Simulation summary

Compound; Symmetry; Case; Functional; Remark; Result
ordered LuW0.5Mo0.5; P4mm, #99; -; SCAN; doubtful: it includes the strain energy of another functional's geometry; ΔH_f 0.1 eV per atom
La4RhAg2In; R-3m, #166; (0001) plane strained biaxially by +2%; DFT-PBEsol; -; "DOS within ~0.2 eV of E_F 0.819 states/eV per atom; strain energy 6.641 meV atom⁻¹; ⟨σ_∥⟩ (tension positive) 1.973 GPa"
Sc6AsN5; P31m, #157; (0001) plane strained biaxially by +1%; PET-MAD-S 1.6 (machine-learned potential); -; mean atomic volume 16 Å^3/atom
Pb4ZnSe5; R-3m; -; DFT-HSE06; -; "ρ_calc 7.920 g cm⁻³; average nearest-neighbour interatomic distance 2.974 angstrom; a-axis lattice constant 4.232 angstrom; cell length c 52.27 angstrom; avg. NN distance at the Zn site (6 neighbors) 2.793 angstrom"
zinc-blende beryllium selenide; F-43m, #216; (111) plane strained biaxially by -3%; DFT-PBEsol; -; mean atomic volume 16 Å^3/atom
Zn2AlO4; I4/mmm, #139; -; DFT-r2SCAN; -; "ρ_calc 5.298 g cm⁻³; average nearest-neighbour interatomic distance 1.849 angstrom; a-axis lattice constant 3.678 angstrom; cell length c 10.27 angstrom; avg. NN distance at the Zn site (9 neighbors) 2.412 angstrom"
Ni2B3; P63/mmc, #194; -; MACE-MPA-0 (machine-learned potential); doubtful: it relaxed to a cell whose proportions differ from the given one's by over 8%; ΔH_f 0.0 eV per atom
Sr2YRuO6; P4/mmm; -; MVS; doubtful; total magnetic moment per atom 0.3 μB per atom